Computed values

Task: estimate the r2SCAN+U shifted to the HSE06 gap result for the magnesium manganese fluoride Mg<sub>2</sub>MnF<sub>6</sub> in P-31m, trigonal.
Answer: photon energy at which the direct absorption coefficient reaches 1 μm⁻¹ 7.29 eV, calculated optical absorption onset relative to E<sub>g</sub> 1.11 eV, photon energy at which the direct absorption coefficient reaches 10 μm⁻¹ 9.30 eV, α<sub>direct</sub> at λ = 589 nm 0.00 per μm and theoretical maximum power conversion efficiency of a 0.5 μm thick solar cell from direct absorption 0.0 %

Task: estimate the r²SCAN result for ZrZnSb2 in Amm2.
Answer: zirconium electric field gradient (V<sub>zz</sub>) 2.53 ×10²¹ V/m², Zr quadrupolar asymmetry parameter η<sub>Q</sub> 0.15, size of the Zr NMR quadrupolar coupling C<sub>Q</sub> 10.8 MHz, highest ν<sub>NQR</sub>(Zr) 3.22 MHz, zinc electric field gradient (V<sub>zz</sub>) 3.41 ×10²¹ V/m² and Zn quadrupolar asymmetry parameter η<sub>Q</sub> 0.26

Task: estimate the r2SCAN+U result for Tl4MoF7 in C2/m.
Answer: mean Mo spin magnetic moment including the spin polarization it induces 3 μB

Task: estimate the HSE result for the praseodymium samarium neptunium nitride Pr<sub>2</sub>Sm<sub>3</sub>NpN<sub>6</sub> in C2/m, monoclinic (remark: 4f levels left out).
Answer: calculated band gap E<sub>g</sub> 0.00 eV

Q: What does HSE give for the sodium iridium chloride NaIrCl<sub>4</sub> in C2/m, monoclinic?
A: The calculated E<sub>g</sub> (direct) is 3.35 eV, the calculated electronic band gap E<sub>g</sub> with SOC included is 2.97 eV and the calculated min. direct gap (incl. SOC) is 3.27 eV.

Task: estimate the r2SCAN+rVV10 result for Sn<sub>2</sub>SeBrCl in P2/c, monoclinic.
Answer: electron effective mass along a direction 3° from [101] 0.24 mₑ, effective mass of electrons along the crystallographic b axis 0.37 mₑ and electron effective mass along a direction 3° from [10−1] 0.54 mₑ

Task: estimate the r²SCAN result for TaCrB in Pnma.
Answer: optical dielectric constant (real part, 633 nm) 6.7 and imaginary relative permittivity (2nk) at 633 nm 23

Task: estimate the r2SCAN+rVV10 result for C<sub>14</sub>H<sub>32</sub>Gd<sub>2</sub>O<sub>28</sub> in P-1, triclinic.
Answer: effective mass of holes at an angle of 9° to [111] 7.4 mₑ, effective hole mass along a direction 13° from the a axis 16 mₑ and effective mass of holes at an angle of 14° to [01−1] 46 mₑ

Task: estimate the r²SCAN result for intermetallic Y<sub>4</sub>PdZn in F-43m, cubic.
Answer: perceptual lightness L* 80, redness (a*) -2, CIELAB b* -3 and C* value in CIELAB color space 4

Task: estimate the r2SCAN+rVV10 result for Sr4RhBr5 in C2/m.
Answer: electron effective mass m* 0.56 mₑ

Task: estimate the r²SCAN result for intermetallic Sr<sub>2</sub>Ag<sub>3</sub>Al<sub>4</sub>Sn in P-4m2, tetragonal.
Answer: perceptual lightness L* 80, redness (a*) 1, CIELAB b* 3 and C* value in CIELAB color space 3

Task: estimate the r2SCAN+rVV10 result for C<sub>12</sub>H<sub>22</sub>O<sub>4</sub> in P-1, triclinic.
Answer: calculated E<sub>g</sub> (direct) 5.68 eV

Q: What does r²SCAN give for La3Ni2In7 in Cmmm?
A: The resistivity × MFP, worst axis is 58.8 ×10⁻¹⁶ Ω m².

Task: estimate the r²SCAN result for BaGa<sub>2</sub>SiS<sub>6</sub> in P1, triclinic.
Answer: energy separation between the two highest valence bands 0.13 eV

Task: estimate the r²SCAN result for Sr2CuAg3Sn4 in P-4m2.
Answer: resistivity × MFP, worst axis 21.2 ×10⁻¹⁶ Ω m²

Q: What does r²SCAN give for intermetallic Au<sub>2</sub>NbGa in P4/mmm, tetragonal?
A: The per-atom electron population of the occupied Au(5d) states is 9.5, the occupied Au 5d band center relative to the Fermi level is -5.24 eV, the per-atom electron population of the occupied Nb(4d) states is 4.3, the occupied Nb 4d band center relative to the Fermi level is -2.28 eV, the per-atom electron population of the occupied Ga(4s) states is 1.3 and the occupied Ga 4s band center relative to the Fermi level is -6.55 eV.

Q: What does r²SCAN give for intermetallic HfAg<sub>5</sub> in C2/m, monoclinic?
A: The interband imaginary permittivity ε″ at 0.5 eV is 42, the interband imaginary permittivity ε″ at 0.75 eV is 35, the interband imaginary permittivity ε″ at 1 eV is 24, the interband imaginary permittivity ε″ at 1.25 eV is 19, the interband imaginary permittivity ε″ at 1.5 eV is 17 and the interband imaginary permittivity ε″ at 2 eV is 12.

Task: estimate the r²SCAN result for intermetallic Mg<sub>2</sub>Ir<sub>2</sub>Ga in Immm, orthorhombic.
Answer: DOS at E<sub>F</sub> with SOC 0.38 per eV per atom

Task: estimate the r²SCAN result for intermetallic SrZn<sub>11</sub>Al in C2/m, monoclinic.
Answer: ħω_p (intraband, unscreened) 5.58 eV, minimum unscreened plasma energy over polarizations 4.66 eV, ħω of the lowest plasmon 12.07 eV, plasmonic quality factor −ε<sub>1</sub>/ε<sub>2</sub> at 633 nm 0.61, fraction of incident sunlight absorbed by an opaque specimen 25 % and luminous transmittance of a 10 nm thick film 11 %

Q: What does r²SCAN give for AcAg<sub>2</sub>BS<sub>4</sub> in I222, orthorhombic?
A: The size of the B NMR quadrupolar coupling C<sub>Q</sub> is 0.229 MHz, the highest ν<sub>NQR</sub>(B) is 0.115 MHz, the sulfur electric field gradient (V<sub>zz</sub>) is 8.51 ×10²¹ V/m², the S quadrupolar asymmetry parameter η<sub>Q</sub> is 0.73, the size of the S NMR quadrupolar coupling C<sub>Q</sub> is 14.3 MHz and the highest ν<sub>NQR</sub>(S) is 7.74 MHz.

Task: estimate the r²SCAN result for LiBa<sub>2</sub>Al(CN<sub>2</sub>)<sub>4</sub> in P2<sub>1</sub>2<sub>1</sub>2<sub>1</sub>, orthorhombic.
Answer: average net Bader charge per Li atom 0.89 e, average net Bader charge per Ba atom 1.63 e, average net Bader charge per Al atom 2.52 e, average net Bader charge per C atom 1.74 e and average net Bader charge per N atom -1.71 e

Q: What does r²SCAN give for intermetallic Ti<sub>2</sub>Nb<sub>2</sub>Rh in I4/mmm, tetragonal?
A: The width of the hyperbolic frequency range is 0.00 eV and the mean imaginary part of the interband dielectric function from 800 to 2500 nm is 63.

Task: estimate the r²SCAN result for intermetallic Zr<sub>3</sub>FeCo<sub>8</sub> in R3m, rhombohedral.
Answer: average volume per atom 13.4 A^3/atom

Q: What does r²SCAN give for intermetallic NbV<sub>3</sub>Mo<sub>4</sub> in P4/mmm, tetragonal (remark: metallic, and in good metals electrons carry most of the heat)?
A: The Pugh ratio (K/G) is 3.40, the longitudinal elastic wave velocity (v<sub>l</sub>) is 6.09 km/s, the transverse speed of sound is 2.80 km/s, the v<sub>m</sub> is 3.15 km/s, the θ<sub>D</sub> is 382 K and the minimum lattice thermal conductivity κ<sub>min</sub> is 1.1 W m-1 K-1.

Task: estimate the r2SCAN+rVV10 result for intermetallic PtBi<sub>4</sub> in C2/c, monoclinic.
Answer: width of the hyperbolic frequency range 0.00 eV and mean imaginary part of the interband dielectric function from 800 to 2500 nm 42

Q: What does r2SCAN+rVV10 shifted to the HSE06 gap give for RbBSe<sub>3</sub> in P2<sub>1</sub>/c, monoclinic?
A: The RI (long-wavelength limit) is 2.24, the electronic dielectric constant is 5.00, the refractive index at a wavelength of 589 nm is 2.37, the zero-frequency electronic birefringence Δn(0) is 0.379, the birefringence value (Δn) at λ = 589 nm is 0.510 and the photon energy at which the direct absorption coefficient reaches 1 μm⁻¹ is 2.77 eV.

Q: What does r²SCAN give for Hf2NbZn3 in P4/mmm?
A: The ΔE<sub>f</sub> is -0.14 eV atom⁻¹.

Task: estimate the HSE result for Sc(NH3)3Cl3 in P-1.
Answer: calculated E<sub>g</sub> (direct) 5.83 eV and calculated electronic band gap E<sub>g</sub> with SOC included 5.79 eV

Q: What does r²SCAN give for the strontium gold silicide Sr<sub>2</sub>AuSi in P2<sub>1</sub>/m, monoclinic?
A: The elastic stiffness C44 is 22.6 GPa, the elastic stiffness C55 is 18.1 GPa, the elastic stiffness C66 is 20.7 GPa, the elastic stiffness C15 is 6.9 GPa, the elastic stiffness C25 is 1.4 GPa and the elastic stiffness C35 is -6.4 GPa.

Task: estimate the r²SCAN result for intermetallic VCo<sub>2</sub>Ni<sub>5</sub> in Fmm2, orthorhombic.
Answer: average net Bader charge per V atom 1.10 e, average net Bader charge per Co atom 0.10 e and average net Bader charge per Ni atom -0.26 e

Task: estimate the r²SCAN result for intermetallic Nb<sub>3</sub>WFe<sub>8</sub> in P3m1, trigonal.
Answer: Nb-4d N(E<sub>F</sub>) per eV per Nb atom 1.20, W-5d N(E<sub>F</sub>) per eV per W atom 0.76 and Fe-3d N(E<sub>F</sub>) per eV per Fe atom 0.53

Q: What does r²SCAN give for Y<sub>3</sub>PS<sub>6</sub> in Cmc2<sub>1</sub>, orthorhombic?
A: The elastic stiffness C44 is 16.6 GPa, the elastic stiffness C55 is 10.9 GPa and the elastic stiffness C66 is 14.3 GPa.